First-principles data

crystal & case & theory & remark & result \\
\hline
uncovered (111) face of CoSi₂ with a terminal silicon–cobalt–silicon trilayer & surface Co atom (bonded to H and 7 Si; 0.5 Å below the adsorbate-free surface's top heavy atom) beside reacted SiH3(NEt2) (split into C4H12NSi (on Co and Si) and H (on Co and Si)), coverage 0.91 per nm² & PBEsol ΔSCF on r2SCAN+rVV10 geometries & its lab check passed, but had no case like this; other products may be lower & core-level Co 2p3/2 binding-energy shift (relative to the substrate's own line) -0.08 eV \\
bare Co(0001) & surface Co atom (bonded to 9 Co, and to 2 C and Mo of the adsorbate; 0.1 Å above the adsorbate-free surface's top heavy atom) beside reacted Mo(CO)6 (split into C5MoO5 (on Co) and CO (on Co)), coverage 1.19 per nm² & r2SCAN ΔSCF on r2SCAN+rVV10 geometries & its lab check passed, but had no case like this; other products may be lower; about the mean of a spin-split line & core-level Co 2p3/2 binding-energy shift (relative to the substrate's own line) -0.09 eV; initial-state part of the Co 2p3/2 shift (relative to the substrate's own line) -0.08 eV; final-state (screening) part of the Co 2p3/2 shift (relative to the substrate's own line) -0.01 eV \\